Calculated properties

Compound	Space group	Case	Functional	Result
ordered W<sub>0.75</sub>Mo<sub>0.25</sub>S<sub>2</sub>	P-6m2	-2.25% (0001) biaxial strain	PET-MAD-S 1.6+D3(BJ) (machine-learned potential)	E<sub>strain</sub> 18.23 meV per atom; average in-plane stress (tensile positive) -7.322 GPa
Al<sub>4</sub>TeSe<sub>2</sub>S	P3m1	sheared by +1.5% between the [1-100] and [0001] axes	r²SCAN+rVV10	E<sub>strain</sub> 0.147 meV per atom; shear stress 0.123 GPa
Na<sub>2</sub>MgZnAs<sub>2</sub>	P-4m2	+2% (001) biaxial strain	LDA	E<sub>strain</sub> 4.529 meV per atom; average in-plane stress (tensile positive) 1.740 GPa
In4SbAs3	P3m1	-1.6% biaxial strain in the (0001) plane	PBE	E<sub>strain</sub> 4.971 meV per atom; average in-plane stress (tensile positive) -1.625 GPa
Ti3SiO8	C2/m	+1.6% biaxial strain in the (001) plane	PET-OMat-S (machine-learned potential)	E<sub>strain</sub> 5.413 meV per atom; average in-plane stress (tensile positive) 5.473 GPa
Sn3Si	P3m1	-3% biaxial strain in the (0001) plane, other dimensions held	SCAN	E<sub>strain</sub> 24.26 meV per atom; average in-plane stress (tensile positive) -4.395 GPa
rock-salt silver chloride	Fm-3m	uniaxial [001] strain of +1.6%	PBE	E<sub>strain</sub> 0.322 meV per atom; stress along the uniaxial loading direction (positive for tension) 0.332 GPa
Li<sub>2</sub>BiAsF<sub>12</sub>	P-1	+1.6% biaxial strain in (001), no Poisson relaxation	PBE	E<sub>strain</sub> 0.800 meV per atom; average in-plane stress (tensile positive) 0.543 GPa
ordered SnS<sub>1.25</sub>Se<sub>0.75</sub>	Cm	ε = -3.6% along [010], all other strain components zero	PBEsol	E<sub>strain</sub> 9.288 meV per atom; stress along the uniaxial loading direction (positive for tension) -3.392 GPa
RuNi<sub>3</sub>Si<sub>4</sub>	Pm	+0.5% (001) biaxial strain	CHGNet 0.3.0 (machine-learned potential)	E<sub>strain</sub> 0.200 meV per atom; average in-plane stress (tensile positive) 0.508 GPa
Pb<sub>3</sub>S<sub>2</sub>Se	P-3m1	uniaxial [11-20] strain of +0.75%	PBEsol	E<sub>strain</sub> 0.252 meV per atom; stress along the uniaxial loading direction (positive for tension) 0.443 GPa
Sr<sub>2</sub>NbTiO<sub>6</sub>	P4/mmm	-1.5% (110) biaxial strain	PBEsol	E<sub>strain</sub> 6.434 meV per atom; average in-plane stress (tensile positive) -5.454 GPa
Al<sub>3</sub>PAs<sub>2</sub>	P3m1	ε = -3% along [11-20], all other strain components zero	MACE-MPA-0 (machine-learned potential)	E<sub>strain</sub> 9.464 meV per atom; stress along the uniaxial loading direction (positive for tension) -4.546 GPa
In<sub>3</sub>Ga<sub>4</sub>AlAs<sub>8</sub>	Pm	+2% (001) biaxial strain	PBE	E<sub>strain</sub> 6.936 meV per atom; average in-plane stress (tensile positive) 2.155 GPa
sodium arsenide (Na<sub>3</sub>As)	Fm-3m	uniaxial [110] strain of -0.5%	SevenNet-0+D3(BJ) (machine-learned potential)	E<sub>strain</sub> 0.035 meV per atom; stress along the uniaxial loading direction (positive for tension) -0.104 GPa
Cu6TaVSe8	P-4m2	-2% biaxial strain in the (001) plane	MACE-MPA-0 (machine-learned potential)	E<sub>strain</sub> 4.521 meV per atom; average in-plane stress (tensile positive) -1.617 GPa
Pb<sub>3</sub>ZrTi<sub>2</sub>O<sub>9</sub>	P4mm	+1% (001) biaxial strain	PBEsol	E<sub>strain</sub> 1.430 meV per atom; average in-plane stress (tensile positive) 1.836 GPa
molybdenum mononitride (MoN)	P6<sub>3</sub>/mmc	uniaxial [0001] strain of +2.4%	SevenNet-0 (machine-learned potential)	E<sub>strain</sub> 11.93 meV per atom; stress along the uniaxial loading direction (positive for tension) 15.86 GPa
TaSnSe<sub>4</sub>	-	two-dimensional structure, in-plane ε<sub>xx</sub> = ε<sub>yy</sub> = +1.2%	PET-OMat-S (machine-learned potential)	E<sub>strain</sub> 2.282 meV per atom; average in-plane stress (tensile positive) 0.731 N/m
Ca<sub>3</sub>ZnF<sub>8</sub>	Cmmm	-2.4% (100) biaxial strain	PBE	E<sub>strain</sub> 9.595 meV per atom; average in-plane stress (tensile positive) -4.371 GPa
Be3ZnO3Se	Pm	-1.5% uniaxial strain along [100]	PBE	E<sub>strain</sub> 0.625 meV per atom; stress along the uniaxial loading direction (positive for tension) -1.442 GPa
IrCoSi<sub>2</sub>	P2<sub>1</sub>	+3.6% biaxial strain in (001), no Poisson relaxation	MACE-MPA-0+D3(BJ) (machine-learned potential)	E<sub>strain</sub> 55.07 meV per atom; average in-plane stress (tensile positive) 18.13 GPa
InAl<sub>5</sub>Sb<sub>6</sub>	P31m	+2.4% (10-10) biaxial strain	MACE-MPA-0+D3(BJ) (machine-learned potential)	E<sub>strain</sub> 9.808 meV per atom; average in-plane stress (tensile positive) 2.169 GPa
InGaPSb	Pmm2	+2.4% biaxial strain in (100), no Poisson relaxation	SevenNet-l3i5+D3(BJ) (machine-learned potential)	E<sub>strain</sub> 11.30 meV per atom; average in-plane stress (tensile positive) 2.637 GPa